Simulation summary

Within DFT (PBEsol), Al₂BiLaO₆ (P4/nbm) is found to have a m_e* of 0.59 mₑ.
Na₂HCl (R3̄m) was studied in PBE0@PBE, where its calculated minimum vertical band gap equals 5.910 eV.
Al₃Cu₃Co₂ (P6̄m2) (on the lattice of Rh2Cu3Al3) was studied in DFT (PBE), where its net magnetic moment μ equals 0.07 Bohr magnetons per atom.
PtSnS₂Se₂ (P3m1) (+2.4% uniaxial strain along [1-100]) was studied in r2SCAN+D3(BJ), where its volume per atom equals 22.7 Å³/atom.
P2Te3 (P21/c) was studied in PET-OMAD-S (machine-learned potential) (remark: doubtful: it includes the strain energy of another functional's geometry), where its ΔE_f equals 0.16 eV atom⁻¹.
AlGa₃PAs₃ (Cm) was studied in DFT (PBE), where its ΔE_f equals -0.40 eV atom⁻¹.
SnHgGeO (R3m) was studied in SevenNet-l3i5 (machine-learned potential), where its G_H equals 11.28 GPa, its Hill Young's modulus E_H equals 31.11 GPa, its C11 equals 55.05 GPa, its C12 equals 32.46 GPa, its C13 equals 37.18 GPa and its C33 equals 67.99 GPa.
AuLi₃SrSb₂ (R3m) was studied in DFT (PBEsol), where its density of states within about 0.2 eV of the Fermi energy equals 0.075 states/eV per atom.
Within DFT (PBEsol), VW2CN2 (Cm) (-3% biaxial strain in the (010) plane) is found to have a longest C–neighbour distance in the first coordination sphere of 2.143 angstrom and a perpendicular strain ε_⊥ along the (010) normal of 1.824 %.
Ni₆PtFe (P4/mmm) (+3% biaxial strain in the (001) plane) was studied in PET-OMat-S (machine-learned potential), where its volume per atom equals 11.8 Å³/atom.
In2BiF (P4/nmm) was studied in r2SCAN+rVV10, where its density of states within about 0.2 eV of the Fermi energy equals 0.256 states/eV per atom.
Within PET-OMAD-S (machine-learned potential), SnSi₂ (I4̄m2) (-2.25% biaxial strain in the (001) plane) is found to have a volume per atom of 23.8 Å³/atom.